Simulation summary

| compound | case | method | remark | result |
|---|---|---|---|---|
| β-silicon nitride | P–O complex (P_Si–O_N), charge -2, C1 symmetry, atom: the defect's O, with 2 Si as neighbours | RPBE at r2SCAN's lattice | - | Einstein frequency along the stiffest axis (all other atoms fixed) 879 1/cm |
| gaseous AlHEt | name: ethylhydridoaluminium | ωB97M-V//ωB97X-D3(BJ) | not checked against measurements | vertical ionization potential 7.15 eV; vertical EA 0.69 eV; EA_adiab 1.04 eV; vertical detachment energy (VDE) of the anion 1.27 eV |
| gaseous CuC10H19N2, the monomer of Cu2(C10H19N2)2 (C10H19N2 has SMILES CC(C)(C)N=C1CCC(C)(C)[N-]1) | from the crystal with space group P21/c, 2 formula units per primitive cell | rev-vdW-DF2 | - | dipole moment magnitude 0.45 D; lowest harmonic wavenumber 43 1/cm |
| amorphous SiO2 surface with 4.1 fluorine atoms per square nanometer | etch step (*O)SiF3 + ClF3(g) → *OClF2 + SiF4(g) (ClF3 breaking the last Si-O back bond; once the site has reacted with 1 HF), surface Si with pre-reaction bonds to F of 1.56, 1.57 and 1.57 Å and to O of 1.61 Å, of which the 1.61 Å one breaks, lateral cell area 1.45 nm² | r2SCAN+rVV10 | one edge is a state of the slab's back; one patch of a glass that a learned potential made; one site of one small amorphous model; the surface is metastable, as it has a lower form | E_HOMO − E_vac of the slab before reaction -8.87 eV; slab LUMO energy vs. vacuum before the reaction step -2.41 eV |
| O adsorbed on clean Ru(0001), coverage 23.8 nm⁻² | reaction O(g) → O(surface), 0.76 nm^2 surface supercell | r2SCAN+rVV10 | this method missed its lab check; a rebuilt layer, which a real surface needn't reach; r2SCAN+rVV10's magnetism here may be an artefact | mean differential reaction energy over the range from zero to this coverage -4.66 eV |
| amorphous In-Ga-Zn oxide (In:Ga:Zn = 5:1:6) | In atom (bonded to 6 O; 3.57 Å from the defect) at an O vacancy holding one H (charge -1; as H on metal; the missing O was bonded to 1 In and 3 Zn; nearest metals Zn at 1.6 Å, Zn at 1.8 Å, In at 2.0 Å, Zn at 2.2 Å and Zn at 3.1 Å) | DFT (r2SCAN) | such values missed their lab check, which had only other elements; a learned potential made the glass; it may ionize in a larger cell; metals trap two of the electrons, and in HSE06 such forms are almost never as stable as charge +1 | ¹¹⁵In NMR quadrupolar coupling parameter C_Q 145 MHz; electric-field-gradient (EFG) asymmetry η 0.88 |
| HCOOH(ads) on bare β-phase Ga2O3(010) | coverage 0.73 per nm², reacted: split into CHO2 (on Ga) and H (on O), 1 O-H bond opened | r2SCAN+rVV10 | the surface is metastable, as it has a lower form; other products may be lower | energy of reactive adsorption from the gas phase, negative for exothermic adsorption -3.35 eV |
| amorphous HfO2 surface with an F coverage of 6.7 nm⁻² | reaction HfH2* + 2 F* → Hf vacancy + HfH2F2(g) at a top Hf atom (originally bonded to 5 F and 1 O), 1.19 nm^2 surface supercell | r2SCAN+rVV10 | not checked against measurements; one patch of a glass that a learned potential made; the surface is metastable, as it has a lower form | desorption energy (E_des) of the etch product 4.56 eV |